First-principles data

## Li3AgF4 [No. 229]
SevenNet-0 (machine-learned potential) results
cell volume per atom: 11 Å³/atom

## HfZr7N8 [C2/m]
PET-OMat-S (machine-learned potential) results
cell volume per atom: 12 Å³/atom

## Hf2TiVO8 [Cm]
PBE results
cell volume per atom: 13 Å³/atom

## Sn3Ge2Si4C3 [No. 8]
PBE results
cell volume per atom: 19 Å³/atom